DFT results

Within r2SCAN meta-GGA, Ni12WGe3 (space group No. 123) is found to have a cell volume per atom of 11 Å³/atom.
Ba4AuIn2 (space group I4/mmm) was studied in r2SCAN meta-GGA, where its interband imaginary permittivity ε″ at 3 eV equals 5.2 and its interband imaginary permittivity ε″ at 5 eV equals 5.0.